First-principles data

When monoclinic BiSbSi2O7 in C2 is calculated with BEEF-vdW, the hole mass (harmonic mean over directions) is 1.022 m_e.
When the (110) surface of SrHOI in Pnma (9.2 Å film) is calculated with vdW-DF-cx, the calculated band gap is 3.65 eV.
When tetragonal HgCd2MgTe4 in I-4 is calculated with DFT-r2SCAN, the lattice constant a is 6.569 Å and the lattice constant c is 12.97 Å.
We ran PET-OMat-S (machine-learned potential) on monoclinic Sn4AgAuNi2 in C2/m and found that its bulk modulus is 82 GPa.
We ran DFT-PBEsol on V_Ga× (next to 1 Ga, 2 S and 1 Te) in a sheet of Ga4TeSeS2 (32-atom host supercell) and found that its calculated widest gap near the Fermi level is 1.368 eV and its calculated gap between filled and empty levels is 0.000 eV.
We ran DFT-HSE06 on orthorhombic SiCN2 in Pmn2_1 and found that its energy of mixing from CN and SiN in the Pnnm structure is 265.4 meV/atom.
We ran DFT-HSE06 on the (001) surface of ScAu8Ga2 in P-1 (14.8 Å film) (remark: doubtful: it includes the strain energy of another functional's geometry) and found that its surface energy is 0.76 J/m2.
We ran SOGGA on W_In in beta-indium monoselenide (1 in every 16 substituted) (remark: doubtful: the moment doesn't fit the electron count, so bands are partly filled on this k-mesh) and found that its net spin moment of the cell is 0.695 μB and its largest spin moment on one atom is 0.451 μB.